A-type La$_2$O$_3$, O–O defect pair (O$_{\mathrm{i}}$–O$_{\mathrm{i}}$), charge -1, spin 1/2, about C1 symmetry, nucleus: La with 7 O at 2.34 to 2.75 Å, 4.83 Å from the atom with the most spin by DD-PBE0 on HSE06 geometries (remark: this charge is never the stable one; the isotropic part lacks core polarization) => A$_{iso}$(¹³⁹La) 34.9 MHz, anisotropic HF constant b of ¹³⁹La (defined by A∥ = a + 2b) 6.48 MHz